Computed values

| Formula | Symmetry | System | Theory | Result |
|---|---|---|---|---|
| K2AuBi | Cmcm | - | PET-OMAD-S (machine-learned potential) | formation energy from the elements -0.39 eV atom⁻¹ |
| Li2Tl2STe3 | C2 | -0.5% biaxial strain in the (001) plane | DD-r2SCANH+SOC | calculated energy band gap 1.38 eV |
| KNa2BN2 | I4/mmm | - | PET-OMAD-S (machine-learned potential) | V/N 15.2 Å³/atom |
| Au4Cu3 | I4/mmm | - | SevenNet-l3i5 (machine-learned potential) | Hill shear modulus 13.77 GPa; E_VRH 39.91 GPa; elastic tensor component C11 140.1 GPa; elastic tensor component C12 130.4 GPa; elastic tensor component C13 129.9 GPa; elastic tensor component C33 129.0 GPa |